Relaxed structures from a DFT study of these cases:
- a Ge vacancy with added 4 H near the interface of pseudomorphic Si0.5Ge0.5 on Si(001)
- a Ge vacancy near the interface of pseudomorphic Si0.5Ge0.5 on Si(001)

They can include metastable forms and reference structures, such as a clean host or a free molecule. Learned potentials proposed many of the starting structures, and made any amorphous part.

A periodic cell (Ge59H4Si180, charge +2), relaxed in r2SCAN:
243
Lattice="12.174 0 0 0 12.174 0 0 0 33.1968" pbc="T T T"
Ge 7.912 0.589 0.69
Si 11.589 1.815 0.679
Si 3.043 3.019 0.733
Si 6.673 4.261 0.673
Ge 10.343 5.467 0.668
Ge 1.831 6.668 0.714
Si 5.464 7.96 0.685
Ge 9.118 9.158 0.699
Ge 0.627 10.307 0.7
Si 4.266 11.569 0.725
Ge 6.072 6.106 2.047
Ge 0.027 0.015 2.108
Si 3.652 1.202 2.109
Ge 7.252 2.446 2.101
Ge 10.995 3.626 2.099
Si 2.41 4.816 2.106
Ge 9.784 7.314 2.125
Si 1.228 8.494 2.121
Si 4.892 9.756 2.088
Si 8.482 10.954 2.121
Si 1.863 0.606 3.508
Si 5.449 1.782 3.501
Ge 9.126 3.036 3.511
Si 0.627 4.253 3.514
Ge 4.227 5.474 3.484
Ge 7.899 6.721 3.514
Si 11.634 7.873 3.508
Ge 3.059 9.146 3.496
Si 6.683 10.35 3.495
Ge 10.32 11.554 3.497
Ge 1.225 2.422 4.932
Ge 4.868 3.615 4.913
Si 0.026 6.062 4.88
Si 3.653 7.305 4.888
Si 7.282 8.552 4.886
Ge 10.992 9.695 4.893
Si 2.47 10.995 4.897
Si 6.079 12.157 4.878
Ge 9.724 1.206 4.979
Ge 8.494 4.867 4.952
Si 7.845 0.598 6.298
Si 3.054 3.043 6.331
Si 6.678 4.217 6.329
Ge 10.395 5.469 6.328
Ge 1.851 6.661 6.289
Ge 5.474 7.902 6.279
Ge 9.122 9.079 6.298
Ge 0.643 10.408 6.315
Si 4.275 11.581 6.259
Si 11.576 1.808 6.356
Ge 3.671 1.207 7.717
Si 7.239 2.394 7.674
Si 10.993 3.621 7.709
Si 2.501 4.85 7.701
Ge 6.087 6.045 7.744
Si 9.728 7.272 7.741
Ge 1.215 8.519 7.725
Ge 4.851 9.771 7.697
Ge 8.539 10.971 7.699
Si 0.009 0.03 7.765
Ge 9.105 2.983 9.015
Si 1.84 0.601 9.115
Si 5.486 1.855 9.132
Ge 0.673 4.232 9.089
Si 4.252 5.443 9.141
Si 7.929 6.696 9.098
Ge 6.702 10.358 9.139
Si 10.376 11.519 9.098
Ge 11.53 7.909 9.158
Ge 3.034 9.155 9.175
Ge 9.703 1.151 10.499
Si 1.307 2.416 10.513
Si 4.838 3.637 10.524
Ge 8.466 4.821 10.473
Si 0.119 6.079 10.505
Si 2.405 11.012 10.531
Ge 6.103 0.051 10.568
Ge 3.666 7.269 10.573
Ge 7.304 8.477 10.557
Si 10.931 9.757 10.551
Ge 10.52 5.074 11.687
Ge 11.603 1.81 11.816
Si 3.055 3.059 11.948
Si 9.134 9.148 11.922
Ge 0.566 10.456 11.935
Si 7.933 0.589 11.998
Ge 6.657 4.2 11.967
Si 1.834 6.674 11.977
Si 5.489 7.884 11.971
Ge 4.213 11.611 11.951
H 11.034 3.457 12.134
H 10.244 5.884 13.087
Ge 1.214 8.548 13.335
Ge 4.882 9.734 13.339
Si 12.119 0.091 13.419
Si 3.628 1.267 13.353
Si 7.292 2.385 13.383
Si 2.473 4.877 13.36
Ge 6.067 6.079 13.409
Si 8.56 10.948 13.367
Ge 9.651 7.486 13.567
H 10.113 3.445 13.979
H 11.779 3.887 13.98
Ge 1.82 0.647 14.756
Ge 5.448 1.826 14.784
Si 8.984 3.043 14.84
Si 0.742 4.309 14.816
Si 4.235 5.464 14.802
Ge 3.064 9.095 14.799
Ge 6.722 10.384 14.774
Si 10.336 11.582 14.766
Si 7.856 6.662 14.857
Ge 11.603 7.99 14.866
Si 6.077 0.011 16.206
Ge 9.706 1.225 16.194
Ge 1.239 2.478 16.237
Si 4.862 3.676 16.19
Si 8.488 4.867 16.222
Ge 0.022 6.076 16.231
Si 3.651 7.261 16.202
Ge 7.294 8.53 16.231
Si 10.943 9.832 16.222
Ge 2.436 10.968 16.207
Si 7.876 0.603 17.589
Si 11.552 1.847 17.587
Si 3.091 3.062 17.604
Si 6.668 4.275 17.576
Si 10.319 5.463 17.576
Si 1.857 6.709 17.608
Si 5.438 7.901 17.592
Si 9.153 9.155 17.589
Si 0.591 10.375 17.595
Si 4.282 11.579 17.586
Si 12.166 0.026 18.948
Si 7.289 2.445 18.936
Si 9.746 7.31 18.93
Si 1.214 8.539 18.942
Si 4.859 9.744 18.942
Si 3.669 1.225 18.951
Si 10.942 3.658 18.951
Si 2.449 4.877 18.96
Si 6.074 6.091 18.951
Si 8.508 10.965 18.95
Si 1.83 0.622 20.298
Si 5.483 1.834 20.314
Si 9.116 3.047 20.301
Si 0.608 4.267 20.297
Si 4.263 5.486 20.323
Si 7.914 6.705 20.29
Si 11.568 7.912 20.297
Si 3.036 9.147 20.305
Si 6.688 10.343 20.303
Si 10.341 11.577 20.301
Si 6.087 0.001 21.662
Si 9.731 1.224 21.662
Si 1.215 2.443 21.659
Si 4.871 3.657 21.673
Si 8.518 4.879 21.655
Si 0.001 6.09 21.66
Si 3.648 7.318 21.665
Si 7.303 8.522 21.661
Si 10.952 9.744 21.651
Si 2.43 10.97 21.662
Si 7.911 0.608 23.021
Si 11.563 1.831 23.015
Si 3.04 3.049 23.02
Si 6.699 4.268 23.022
Si 10.347 5.481 23.014
Si 1.825 6.702 23.02
Si 5.478 7.918 23.019
Si 9.131 9.133 23.015
Si 0.603 10.354 23.014
Si 4.259 11.572 23.018
Si 12.168 0.004 24.374
Si 3.649 1.222 24.375
Si 7.305 2.437 24.376
Si 10.955 3.656 24.374
Si 2.432 4.875 24.376
Si 6.085 6.091 24.379
Si 9.739 7.306 24.373
Si 1.212 8.528 24.374
Si 4.868 9.744 24.373
Si 8.521 10.956 24.377
Si 1.823 0.613 25.73
Si 5.478 1.829 25.73
Si 9.132 3.043 25.733
Si 0.607 4.267 25.733
Si 4.26 5.478 25.733
Si 7.915 6.697 25.734
Si 11.563 7.917 25.734
Si 3.042 9.134 25.728
Si 6.694 10.348 25.732
Si 10.345 11.567 25.735
Si 6.085 0.001 27.087
Si 9.738 1.218 27.094
Si 1.216 2.44 27.088
Si 4.87 3.651 27.09
Si 8.521 4.867 27.091
Si 12.171 6.091 27.093
Si 3.647 7.305 27.085
Si 7.302 8.521 27.09
Si 10.953 9.742 27.093
Si 2.433 10.96 27.084
Si 7.908 0.608 28.447
Si 11.569 1.828 28.448
Si 3.044 3.045 28.447
Si 10.346 5.477 28.45
Si 1.825 6.699 28.449
Si 5.474 7.906 28.441
Si 0.611 10.352 28.443
Si 4.259 11.566 28.443
Si 6.696 4.256 28.451
Si 9.125 9.133 28.45
Si 0.011 0.003 29.804
Si 3.649 1.216 29.803
Si 7.298 2.427 29.812
Si 10.959 3.65 29.808
Si 2.438 4.872 29.804
Si 6.078 6.08 29.803
Si 9.729 7.301 29.804
Si 1.217 8.53 29.802
Si 4.866 9.733 29.791
Si 8.518 10.961 29.808
Si 11.56 7.916 31.148
Si 1.836 0.604 31.174
Si 5.466 1.825 31.171
Si 9.131 3.034 31.161
Si 0.619 4.252 31.161
Si 4.259 5.476 31.173
Si 7.899 6.693 31.161
Si 3.049 9.131 31.159
Si 6.684 10.346 31.154
Si 10.357 11.571 31.152
Si 9.768 1.217 32.52
Si 1.236 2.432 32.534
Si 4.844 3.644 32.539
Si 8.485 4.852 32.506
Si 0.004 6.089 32.488
Si 3.666 7.314 32.52
Si 7.278 8.52 32.511
Si 10.956 9.743 32.497
Si 2.472 10.954 32.528
Si 6.056 12.161 32.515

A periodic cell (Ge59H4Si180, charge +2), relaxed in r2SCAN:
243
Lattice="12.174 0 0 0 12.174 0 0 0 33.1968" pbc="T T T"
Ge 7.907 0.604 0.69
Si 11.588 1.829 0.677
Si 3.043 3.034 0.732
Si 6.673 4.275 0.675
Ge 10.342 5.48 0.669
Ge 1.83 6.681 0.717
Si 5.461 7.973 0.689
Ge 9.112 9.172 0.701
Ge 0.621 10.321 0.697
Si 4.264 11.584 0.723
Ge 0.021 0.033 2.108
Si 3.65 1.22 2.108
Ge 7.247 2.462 2.106
Ge 10.992 3.642 2.101
Si 2.409 4.831 2.11
Ge 6.069 6.122 2.053
Ge 9.778 7.33 2.127
Si 1.219 8.512 2.12
Si 4.888 9.777 2.09
Si 8.474 10.973 2.123
Si 1.861 0.628 3.504
Si 5.445 1.799 3.508
Ge 9.125 3.052 3.513
Si 0.625 4.271 3.517
Ge 4.229 5.487 3.492
Ge 7.898 6.74 3.522
Si 11.629 7.89 3.51
Ge 3.052 9.169 3.492
Si 6.677 10.373 3.502
Ge 10.316 11.57 3.495
Si 6.075 0.009 4.894
Ge 1.22 2.441 4.934
Ge 4.863 3.629 4.929
Si 0.017 6.081 4.885
Si 3.644 7.331 4.876
Si 7.278 8.58 4.891
Ge 10.983 9.718 4.895
Si 2.464 11.023 4.895
Ge 9.72 1.224 4.983
Ge 8.489 4.885 4.959
Si 7.849 0.622 6.314
Si 3.04 3.065 6.344
Si 6.682 4.228 6.341
Ge 10.389 5.486 6.337
Ge 1.851 6.691 6.282
Ge 5.463 7.922 6.27
Ge 9.121 9.1 6.308
Ge 0.643 10.434 6.31
Si 4.265 11.605 6.269
Si 11.574 1.827 6.357
Ge 3.658 1.233 7.738
Si 7.263 2.422 7.704
Si 10.982 3.633 7.717
Si 2.492 4.888 7.702
Ge 6.072 6.074 7.724
Si 9.715 7.296 7.746
Ge 1.21 8.553 7.715
Ge 4.848 9.791 7.698
Ge 8.54 11.001 7.719
Si 12.164 0.048 7.769
Si 1.816 0.593 9.136
Si 5.494 1.863 9.137
Ge 9.125 3.011 9.071
Ge 0.649 4.304 9.083
Si 4.258 5.456 9.137
Si 7.904 6.71 9.088
Ge 11.54 7.933 9.143
Ge 6.701 10.364 9.144
Si 10.38 11.537 9.129
Ge 3.036 9.158 9.172
Si 1.46 2.521 10.426
Ge 9.715 1.17 10.546
Si 4.883 3.659 10.522
Ge 8.504 4.896 10.472
Si 0.064 6.125 10.52
Si 2.394 10.999 10.549
Ge 6.085 0.053 10.57
Ge 3.669 7.274 10.577
Ge 7.314 8.496 10.563
Si 10.902 9.754 10.558
H 0.282 2.476 11.458
Ge 10.38 5.519 11.829
Ge 0.569 10.375 11.928
Si 7.912 0.584 12.001
Si 3.127 3.072 11.966
Ge 6.705 4.227 11.952
Si 1.834 6.653 11.957
Si 5.5 7.881 11.967
Si 9.131 9.139 11.968
Ge 4.209 11.596 11.957
Ge 11.152 1.895 12.362
H 10.767 4.175 12.478
Ge 1.219 8.499 13.347
Ge 4.884 9.72 13.345
Si 3.63 1.249 13.362
Si 7.305 2.399 13.373
Si 2.481 4.875 13.362
Ge 6.081 6.08 13.412
Ge 9.716 7.283 13.376
Si 8.552 10.95 13.362
Si 12.122 12.143 13.42
H 11.845 3.77 13.945
H 10.129 3.515 14.114
Ge 1.811 0.607 14.749
Ge 5.464 1.817 14.781
Si 0.758 4.263 14.815
Si 4.25 5.456 14.798
Si 7.921 6.64 14.8
Ge 11.556 7.922 14.803
Ge 3.067 9.069 14.796
Ge 6.731 10.362 14.776
Si 10.337 11.515 14.785
Si 8.975 3.025 14.887
Ge 9.713 1.183 16.195
Ge 1.246 2.443 16.237
Si 4.86 3.662 16.189
Si 8.463 4.865 16.234
Ge 0.01 6.048 16.201
Si 3.655 7.242 16.205
Ge 7.315 8.479 16.197
Si 10.935 9.749 16.208
Ge 2.441 10.941 16.205
Si 6.08 12.166 16.202
Si 7.88 0.576 17.589
Si 11.555 1.818 17.585
Si 3.096 3.034 17.602
Si 6.656 4.263 17.586
Si 10.319 5.435 17.568
Si 1.847 6.68 17.59
Si 5.456 7.88 17.575
Si 9.148 9.117 17.587
Si 0.582 10.337 17.574
Si 4.287 11.557 17.583
Si 7.289 2.426 18.931
Si 10.941 3.635 18.946
Si 9.745 7.281 18.93
Si 1.212 8.513 18.931
Si 4.868 9.719 18.931
Si 8.508 10.935 18.945
Si 12.166 12.166 18.936
Si 3.673 1.202 18.951
Si 2.443 4.856 18.95
Si 6.068 6.08 18.957
Si 1.828 0.599 20.289
Si 5.486 1.815 20.313
Si 9.116 3.028 20.297
Si 0.606 4.247 20.292
Si 4.255 5.471 20.32
Si 7.914 6.683 20.292
Si 11.568 7.893 20.292
Si 3.039 9.125 20.291
Si 6.69 10.322 20.302
Si 10.341 11.556 20.294
Si 10.953 9.726 21.647
Si 9.731 1.206 21.656
Si 1.214 2.424 21.651
Si 4.868 3.642 21.667
Si 8.517 4.86 21.654
Si 0.001 6.074 21.655
Si 3.644 7.304 21.661
Si 7.304 8.505 21.66
Si 2.431 10.95 21.652
Si 6.089 12.157 21.659
Si 7.913 0.595 23.018
Si 11.562 1.819 23.009
Si 3.038 3.035 23.014
Si 6.697 4.255 23.019
Si 10.347 5.469 23.01
Si 1.822 6.691 23.017
Si 5.477 7.905 23.016
Si 9.132 9.121 23.013
Si 0.605 10.341 23.008
Si 4.259 11.558 23.012
Si 3.648 1.211 24.369
Si 7.304 2.426 24.372
Si 10.954 3.646 24.369
Si 2.431 4.864 24.371
Si 6.084 6.081 24.375
Si 9.738 7.296 24.371
Si 1.21 8.519 24.371
Si 4.867 9.734 24.37
Si 8.522 10.946 24.374
Si 12.168 12.168 24.368
Si 1.822 0.608 25.726
Si 5.476 1.822 25.726
Si 9.131 3.038 25.73
Si 0.606 4.261 25.729
Si 4.258 5.473 25.73
Si 7.914 6.692 25.73
Si 11.562 7.913 25.732
Si 3.041 9.129 25.725
Si 6.694 10.343 25.729
Si 10.346 11.562 25.732
Si 9.737 1.216 27.09
Si 1.215 2.437 27.084
Si 4.868 3.648 27.086
Si 8.52 4.864 27.088
Si 12.17 6.088 27.089
Si 3.645 7.302 27.082
Si 7.301 8.518 27.087
Si 10.951 9.739 27.091
Si 2.432 10.958 27.081
Si 6.082 12.172 27.083
Si 7.907 0.61 28.444
Si 11.568 1.83 28.446
Si 3.043 3.047 28.444
Si 6.695 4.258 28.447
Si 10.345 5.479 28.447
Si 1.824 6.702 28.447
Si 5.473 7.909 28.439
Si 9.123 9.134 28.448
Si 0.61 10.354 28.441
Si 4.257 11.568 28.441
Si 0.009 0.007 29.803
Si 3.647 1.221 29.801
Si 7.296 2.432 29.808
Si 10.957 3.655 29.806
Si 2.437 4.877 29.802
Si 6.077 6.085 29.8
Si 9.727 7.306 29.802
Si 1.215 8.534 29.801
Si 4.864 9.738 29.79
Si 8.514 10.965 29.805
Si 11.558 7.925 31.148
Si 10.353 11.58 31.15
Si 1.834 0.612 31.172
Si 5.465 1.835 31.168
Si 9.13 3.043 31.159
Si 0.619 4.261 31.16
Si 4.259 5.485 31.172
Si 7.897 6.702 31.16
Si 3.046 9.139 31.159
Si 6.681 10.355 31.153
Si 6.052 -0.001 32.513
Si 9.764 1.229 32.519
Si 1.234 2.443 32.533
Si 4.843 3.657 32.539
Si 8.482 4.862 32.505
Si 0.002 6.099 32.488
Si 3.664 7.325 32.521
Si 7.273 8.53 32.512
Si 10.949 9.754 32.497
Si 2.468 10.965 32.528

A periodic cell (Ge59H4Si180, charge +2), relaxed in r2SCAN:
243
Lattice="12.174 0 0 0 12.174 0 0 0 33.1968" pbc="T T T"
Ge 7.899 0.598 0.69
Si 11.581 1.822 0.675
Si 3.037 3.027 0.731
Si 6.666 4.266 0.671
Ge 10.337 5.473 0.666
Ge 1.824 6.674 0.714
Si 5.453 7.966 0.687
Ge 9.106 9.163 0.698
Ge 0.614 10.315 0.697
Si 4.255 11.575 0.725
Ge 6.059 6.113 2.049
Ge 0.011 0.029 2.11
Si 3.641 1.214 2.11
Ge 7.237 2.458 2.11
Ge 10.986 3.637 2.102
Si 2.402 4.825 2.111
Ge 9.77 7.322 2.127
Si 1.211 8.504 2.118
Si 4.877 9.766 2.092
Si 8.466 10.966 2.123
Si 1.853 0.618 3.505
Si 5.435 1.792 3.511
Ge 9.121 3.04 3.514
Si 0.621 4.26 3.518
Ge 4.224 5.477 3.495
Ge 7.89 6.723 3.516
Si 11.625 7.879 3.509
Ge 3.043 9.15 3.497
Si 6.671 10.36 3.499
Ge 10.306 11.558 3.496
Ge 1.213 2.432 4.94
Ge 4.852 3.624 4.937
Si 0.012 6.072 4.886
Si 3.628 7.312 4.89
Si 7.266 8.561 4.885
Ge 10.975 9.706 4.895
Si 2.454 11.01 4.893
Si 6.072 12.172 4.891
Ge 9.713 1.216 4.988
Ge 8.484 4.875 4.962
Si 7.84 0.613 6.316
Si 6.678 4.217 6.344
Ge 10.388 5.474 6.338
Ge 1.84 6.659 6.305
Ge 5.458 7.904 6.273
Ge 9.108 9.078 6.3
Ge 0.635 10.42 6.311
Si 4.262 11.589 6.259
Si 11.568 1.811 6.363
Si 3.031 3.052 6.354
Ge 3.663 1.21 7.724
Si 7.257 2.417 7.715
Si 10.984 3.628 7.72
Si 2.455 4.851 7.743
Ge 6.059 6.06 7.734
Si 9.708 7.282 7.747
Ge 1.198 8.537 7.717
Ge 4.837 9.778 7.695
Ge 8.527 10.975 7.703
Si 12.169 0.033 7.773
Si 1.834 0.599 9.123
Si 5.48 1.857 9.136
Ge 9.126 3.013 9.067
Ge 0.626 4.23 9.145
Si 4.242 5.436 9.143
Si 7.898 6.696 9.095
Ge 6.69 10.36 9.14
Si 10.361 11.524 9.108
Ge 11.534 7.913 9.153
Ge 3.03 9.143 9.172
Ge 9.714 1.155 10.514
Si 1.29 2.393 10.528
Si 4.832 3.638 10.537
Ge 8.485 4.883 10.487
Si 0.047 6.097 10.53
Si 10.904 9.751 10.547
Si 2.391 10.992 10.531
Ge 6.094 0.059 10.572
Ge 3.657 7.26 10.578
Ge 7.305 8.496 10.56
Ge 10.331 5.609 11.842
Ge 11.64 1.683 11.854
Si 3.049 3.032 11.95
Ge 0.584 10.343 11.935
Ge 4.207 11.59 11.946
Si 7.926 0.618 11.997
Ge 6.666 4.222 11.95
Si 1.825 6.627 11.964
Si 5.492 7.878 11.965
Si 9.116 9.193 11.957
H 11.228 2.9 12.655
H 10.674 4.433 12.727
Ge 1.218 8.473 13.34
Ge 4.877 9.722 13.341
Si 3.625 1.245 13.354
Si 7.292 2.413 13.374
Si 2.463 4.847 13.36
Ge 6.069 6.083 13.414
Ge 9.685 7.365 13.369
Si 8.54 10.988 13.355
Si 12.146 12.13 13.389
H 10.139 3.388 14.069
H 11.759 3.911 14.065
Ge 1.813 0.608 14.743
Ge 5.455 1.816 14.772
Si 4.234 5.451 14.792
Si 7.915 6.659 14.792
Ge 11.549 7.938 14.805
Ge 3.062 9.07 14.795
Ge 6.727 10.371 14.771
Si 10.34 11.552 14.758
Si 8.972 3.014 14.877
Si 0.756 4.304 14.855
Ge 9.701 1.187 16.196
Ge 1.237 2.447 16.229
Si 4.86 3.665 16.182
Si 8.486 4.873 16.204
Ge 0.021 6.088 16.228
Si 3.653 7.247 16.202
Ge 7.311 8.49 16.194
Si 10.935 9.78 16.187
Ge 2.43 10.947 16.202
Si 6.071 12.171 16.197
Si 7.874 0.575 17.589
Si 11.548 1.826 17.582
Si 3.09 3.04 17.594
Si 6.671 4.271 17.562
Si 10.321 5.45 17.567
Si 1.854 6.708 17.607
Si 5.455 7.888 17.572
Si 9.152 9.133 17.574
Si 0.576 10.348 17.574
Si 4.281 11.561 17.579
Si 12.159 0.003 18.934
Si 3.665 1.209 18.945
Si 7.287 2.434 18.919
Si 10.937 3.646 18.94
Si 2.441 4.864 18.945
Si 6.072 6.082 18.943
Si 9.742 7.295 18.922
Si 1.211 8.534 18.94
Si 4.861 9.725 18.929
Si 8.502 10.938 18.943
Si 1.824 0.607 20.287
Si 5.484 1.823 20.303
Si 9.113 3.035 20.291
Si 0.603 4.256 20.287
Si 4.258 5.475 20.309
Si 7.912 6.694 20.284
Si 11.564 7.902 20.291
Si 3.037 9.139 20.297
Si 6.686 10.327 20.3
Si 10.336 11.562 20.293
Si 1.208 2.432 21.647
Si 8.512 4.868 21.646
Si 10.946 9.733 21.646
Si 9.724 1.213 21.651
Si 4.865 3.648 21.661
Si 12.17 6.081 21.651
Si 3.642 7.309 21.654
Si 7.297 8.509 21.657
Si 2.427 10.962 21.655
Si 6.084 12.165 21.652
Si 7.908 0.601 23.015
Si 11.557 1.824 23.006
Si 3.035 3.042 23.01
Si 6.693 4.261 23.013
Si 10.342 5.474 23.006
Si 1.82 6.696 23.011
Si 5.471 7.909 23.014
Si 9.126 9.126 23.011
Si 0.6 10.347 23.007
Si 4.257 11.568 23.011
Si 12.161 0 24.366
Si 3.642 1.219 24.368
Si 7.297 2.432 24.368
Si 10.947 3.651 24.366
Si 2.425 4.87 24.367
Si 6.077 6.085 24.372
Si 9.731 7.3 24.367
Si 1.205 8.523 24.367
Si 4.861 9.739 24.366
Si 8.514 10.951 24.371
Si 1.817 0.612 25.723
Si 5.472 1.828 25.725
Si 9.126 3.042 25.727
Si 0.6 4.265 25.725
Si 4.253 5.476 25.727
Si 7.908 6.694 25.728
Si 11.556 7.915 25.728
Si 3.035 9.132 25.722
Si 6.688 10.346 25.727
Si 10.34 11.566 25.729
Si 6.075 0.001 27.081
Si 9.729 1.218 27.088
Si 1.207 2.44 27.082
Si 4.861 3.651 27.085
Si 8.512 4.867 27.086
Si 12.163 6.091 27.086
Si 3.638 7.306 27.079
Si 7.293 8.521 27.084
Si 10.944 9.742 27.088
Si 2.424 10.961 27.078
Si 7.9 0.611 28.442
Si 11.562 1.83 28.443
Si 3.037 3.048 28.441
Si 6.689 4.258 28.445
Si 10.339 5.479 28.445
Si 1.818 6.702 28.443
Si 5.466 7.909 28.436
Si 9.117 9.134 28.445
Si 0.603 10.355 28.439
Si 4.25 11.568 28.438
Si 0 0.008 29.802
Si 3.638 1.221 29.798
Si 7.287 2.432 29.807
Si 10.949 3.655 29.804
Si 2.429 4.877 29.799
Si 6.069 6.085 29.798
Si 9.719 7.306 29.8
Si 1.207 8.534 29.798
Si 4.855 9.738 29.788
Si 8.506 10.965 29.804
Si 11.552 7.921 31.145
Si 10.345 11.577 31.148
Si 1.828 0.609 31.17
Si 5.457 1.831 31.166
Si 9.123 3.04 31.157
Si 0.613 4.257 31.157
Si 4.252 5.482 31.169
Si 7.891 6.699 31.158
Si 3.039 9.136 31.156
Si 6.674 10.353 31.152
Si 9.754 1.227 32.52
Si 1.226 2.441 32.533
Si 4.834 3.652 32.536
Si 8.474 4.859 32.503
Si 12.168 6.096 32.486
Si 3.655 7.321 32.518
Si 7.264 8.527 32.51
Si 10.941 9.752 32.496
Si 2.459 10.963 32.527
Si 6.042 12.17 32.514
